Formula & Symmetry & Theory & Result \\
\hline
rhombohedral SrSnSe$_2$ & R$\bar{3}$m, #166 & r2SCAN+rVV10 & ab-plane effective electron mass 0.20 m_e; electron effective mass along c 0.71 m_e \\
monoclinic Tl$_3$Cd$_2$PaSe$_6$ & C2/m, #12 & r2SCAN+rVV10 & shortest Pa–Se bond length 2.79 Å; shortest Cd–Se bond length 2.83 Å; shortest Tl–Se bond length 3.23 Å \\
orthorhombic LiSb$_3$O$_4$I$_2$ & Amm2, #38 & r²SCAN & V$_{zz}$ at the Li nucleus 0.24 ×10²¹ V/m²; asymmetry parameter of the electric field gradient at Li 0.02; Li NQCC (absolute value) 0.230 MHz; max. NQR freq. (Li) 0.115 MHz; V$_{zz}$ at the O nucleus -6.58 ×10²¹ V/m²; asymmetry parameter of the electric field gradient at O 0.29 \\
tetragonal SrPt$_2$Si$_2$ & P4/nmm, #129 & r²SCAN & maximum ρλ over the transport axes 48.8 ×10⁻¹⁶ Ω m² \\
tetragonal Pd$_{12}$AlSb$_3$ & P4/mmm, #123 & r²SCAN & maximum ρλ over the transport axes 30.3 ×10⁻¹⁶ Ω m² \\
cubic TaNb$_6$Ga & Pm$\bar{3}$, #200 & r²SCAN & elastic shear modulus 70.8 GPa; Young's modulus 187 GPa; Poisson's ratio ν 0.32; volumetric mass density 9.43 g cm⁻³; B 177 GPa; Ranganathan–Ostoja-Starzewski anisotropy index 0.01 \\
cubic Pr$_3$Sn & Pm$\bar{3}$m, #221 & r²SCAN & minimum Pr–Pr interatomic distance 3.53 Å; shortest Pr–Sn bond length 3.53 Å \\
tetragonal Ti$_2$AuZn & P4/mmm, #123 & r²SCAN & color coordinate L* 75; CIELAB a* 0.00; CIELAB b* -2; chroma in the CIE L*a*b* colour space 2 \\
BaMoO3 & Cm & r2SCAN+U & electron band mass 4.80 m_e \\
orthorhombic Y$_2$CoAuAl$_4$ & Amm2, #38 & r²SCAN & imaginary part of the interband dielectric function at 0.5 eV 35; imaginary part of the interband dielectric function at 0.75 eV 24; imaginary part of the interband dielectric function at 1 eV 17; imaginary part of the interband dielectric function at 1.25 eV 22; imaginary part of the interband dielectric function at 1.5 eV 29; imaginary part of the interband dielectric function at 2 eV 23 \\
IrTe2Br & R3m & r2SCAN+rVV10 & V$_{zz}$ at the Br nucleus 64.5 ×10²¹ V/m²; asymmetry parameter of the electric field gradient at Br 0.00; Br NQCC (absolute value) 482 MHz; max. NQR freq. (Br) 241 MHz \\
orthorhombic Mg$_5$Pd$_2$Pt & Pbam, #55 & r²SCAN & DOS at E$_F$ with SOC 0.28 per eV per atom \\
orthorhombic La$_3$ScS$_6$ & Pnnm, #58 & HSE06 & theoretical bandgap energy 1.32 eV \\
monoclinic Zr$_3$Ni$_2$Pd$_2$Sb$_4$ & Pm, #6 & r²SCAN & bulk modulus B$_0$ 113 GPa \\
orthorhombic CsVSe$_3$ & C222$_1$, #20 & r2SCAN+rVV10 & real part of the dielectric constant at a wavelength of 633 nm 3.6; absorptive part ε$_2$ of the complex permittivity for 633 nm light 8.6 \\
triclinic C$_8$H$_8$BiCl$_3$N$_4$ & P$\bar{1}$, #2 & r2SCAN + SOC & r2SCAN-calculated gap including spin-orbit effects 2.71 eV \\